Simulation summary

r2SCAN gives Cd3PtBa in I4mm a formation energy from the elements of -0.47 eV per atom.
PET-OMAD-S (machine-learned potential) predicts that InBiO3 in R3c has an elastic stiffness constant C44 of 35.41 GPa, a VRH Poisson's ratio of 0.345, an aggregate compressional wave velocity VP of 4.109 km s⁻¹, a polycrystalline transverse sound velocity of 1.999 km s⁻¹ and an elastic-constant Debye temperature TD of 275.2 K.
PBEsol gives Al5Nb3 in Cmmm an electron-phonon resistivity at 300 K of 21.1 μΩ cm.
PET-OMAD-S (machine-learned potential) gives Ca2Pd2Ag in C2/m an atomic volume of 21.2 A^3/atom.
SevenNet-0 (machine-learned potential) predicts that CuAuLaCa in Amm2 (on the lattice of CaLaPdCu) has a lowest zone-center optical phonon frequency (negative if imaginary) of 69.15 cm^-1.
PBEsol predicts that TaNb3AsBi3 in Pmm2 (remark: without LO-TO splitting) has a maximum zone-center phonon frequency (no LO-TO splitting) of 239 cm^-1.
r2SCAN gives CaCd5 in P6/mmm (on the lattice of CaAu5) a density of electronic states g(E) within roughly 0.2 eV on either side of the Fermi level of 0.319 states/eV per atom, an unscreened plasma energy averaged over polarisation directions of 5.877 eV, an intraband plasma frequency ωp (E ∥ ab) of 5.544 eV, a bare c-axis plasma frequency ωp,c of 6.492 eV, a direction-averaged resistivity scaling figure of merit (ρ0λ) of 13.99 10⁻¹⁶ Ω m² and a basal-plane ρλ of 14.80 10⁻¹⁶ Ω m².
PBEsol gives InGaSSe in R3m a formation energy from the elements of -0.41 eV per atom.
SevenNet-l3i5+D3(BJ) (machine-learned potential) gives TaRbOI4 in C2 an isotropic shear modulus μ (Hill approximation) of 10.85 GPa, a modulus of elasticity (Hill average) of 27.42 GPa, a maximum phonon frequency at Γ (simulation cell) of 395.1 cm^-1 and a VRH Poisson's ratio of 0.263.
SevenNet-0 (machine-learned potential) gives CaB2S4 in Cccm an isotropic shear modulus μ (Hill approximation) of 20.14 GPa, a modulus of elasticity (Hill average) of 51.86 GPa, a VRH Poisson's ratio of 0.288, an aggregate compressional wave velocity VP of 5.201 km s⁻¹, a polycrystalline transverse sound velocity of 2.839 km s⁻¹ and an elastic-constant Debye temperature TD of 359.5 K.
PBEsol predicts that ZnSrP in C2/m (remark: doubtful) has a static dielectric constant ε0 of 19.0.
HSE06+D3 gives CCl4 in I-42m a cell parameter a of 5.592 angstrom, a c lattice constant of 9.029 angstrom, a calculated density of 1.809 g/cm3 and a mean NN distance of 1.757 angstrom.
AM05 gives Ir2SrAs2 in I4/mmm (remark: without LO-TO splitting) a maximum zone-center phonon frequency (no LO-TO splitting) of 267 cm^-1.
r²SCAN+D3(BJ) predicts that NbLaSe4 in P2/c (remark: doubtful: it includes the strain energy of another functional's geometry) has a formation energy from the elements of -1.41 eV per atom.
PET-OMAD-S (machine-learned potential) gives AlCd2 in P-62m a formation energy from the elements of 0.12 eV per atom.
r²SCAN+D3(BJ) predicts that BeMg3S2Se2 in R3m has a static dielectric constant ε0 of 8.4.
PBEsol+DMFT gives AuRhCa2N in P4/mmm a theoretical E_gap of 0.00 eV.
PET-OMat-S (machine-learned potential) predicts that MnFe5Al3 in Fmm2 has an isotropic shear modulus μ (Hill approximation) of 83.54 GPa, a modulus of elasticity (Hill average) of 214.1 GPa, a maximum phonon frequency at Γ (simulation cell) of 365.6 cm^-1, a VRH Poisson's ratio of 0.281, an aggregate compressional wave velocity VP of 6.406 km s⁻¹ and a polycrystalline transverse sound velocity of 3.534 km s⁻¹.
GAM gives Zr2HfCN2 in Immm a theoretical E_gap of 0.00 eV.
HSE12s predicts that Al2Ga2InSb5 in I-4m2 has a theoretical E_gap of 1.02 eV.
PET-OMAD-S (machine-learned potential) predicts that SrPtAl3 in I4mm has a lowest zone-center optical phonon frequency (negative if imaginary) of 95.25 cm^-1.
HSE06 predicts that ZnPtHfMg in F-43m (+1.5% biaxial strain in the (001) plane) has a theoretical E_gap of 0.00 eV.
r2SCAN gives HfK2Cl2I4 in C2/m (+1.2% uniaxial strain along [001]) a d_max from Cl to its first coordination shell of 2.424 angstrom and an average lateral strain of -0.334 %.
PBEsol predicts that SnGeSiO6 in P312 (-4.5% biaxial strain in the (0001) plane, other dimensions held) has a static dielectric constant ε0 of 10.9.
PET-OMat-S (machine-learned potential) predicts that InCdMg in F-43m has an atomic volume of 25.8 A^3/atom.
PET-MAD-S 1.6 (machine-learned potential) predicts that InAgSe2O8 in C2/m has a lowest zone-center optical phonon frequency (negative if imaginary) of 32.41 cm^-1.
optB86b-vdW gives Zn2CsRbP2 in P-3m1 an orientationally averaged effective hole mass (harmonic average) of 0.177 m0.
PBEsol predicts that Al2HgSe2 in R-3m (remark: doubtful: it relaxed to a cell whose proportions differ from the given one's by over 8%) has an electron effective mass m* of 0.27 m0.
PBEsol gives GaMnV in I4mm (on the lattice of VMnAl) (remark: without LO-TO splitting) a maximum zone-center phonon frequency (no LO-TO splitting) of 344 cm^-1.
PBEsol predicts that AuNbTi2 in Fm-3m has an electron-phonon resistivity at 300 K of 19.2 μΩ cm.
PBEsol predicts that Al2In2PAs3 in P-4m2 (+2% biaxial strain in the (110) plane, other dimensions held) has a lowest zone-center optical phonon frequency (negative if imaginary) of 57.71 cm^-1.
PBEsol predicts that ThZnN2 in Pmmn has a formation energy from the elements of -0.96 eV per atom.